First-principles data

According to PET-OMAD-S (machine-learned potential), AlBGa4N6 (R3) (under 4 GPa) has a lowest optical phonon at the zone centre (negative if imaginary) of 157.2 cm⁻¹. At the HSE12s level, ordered Hf0.5Ti0.5GeO4 (I-4) (using the HfZrGe2O8 cell parameters) shows a calculated band gap of 4.41 eV. At the LAK level, Cu3Ir (P6_3/mmc) shows a volume of 12.9 Å³ per atom. According to PET-OMat-S (machine-learned potential), YAuAgMg (F-43m) has a formation energy of -0.57 eV per atom. At the PET-OMAD-S (machine-learned potential) level, CdHg2STe2 (C222) shows a formation energy of -0.14 eV per atom. At the HSE06+BSE level, Bi2CsF7 (Cmmm) (under 7.5 GPa) shows a binding energy of the lowest direct exciton of 1.060 eV, an energy of the lowest bright exciton of 3.965 eV and a refractive index at 589 nm with excitons of 1.925. According to DFT-PBEsol, LaLuSbTe (R3m) has a formation energy of -1.30 eV per atom. According to r²SCAN+rVV10, As2Cs2Ga2O (C2/m) has a volume of 26.0 Å³ per atom. According to DFT (r2SCAN), Al2LiTi3 (Cmmm) has a phonon-limited resistivity at 300 K of 38.5 μΩ cm. According to GW (G₀W₀@r²SCAN), PbPt2SiTi2 (R3m) (using the Ti2Pt2GeSi cell parameters) has a calculated smallest direct gap of 1.708 eV. At the SG4 level, tetragonal scheelite BiVO4 (I41/a) (+1% biaxial strain in the (001) plane) shows an energy relative to the unstrained cell of 1.512 meV/atom and a mean in-plane stress, positive in tension of 2.124 GPa. At the hybrid DFT (HSE06) level, wolframite-type NiO4W (+1.5% biaxial strain parallel to (100)) (remark: not the ground state) shows a magnetic moment of 0.33 μB per atom.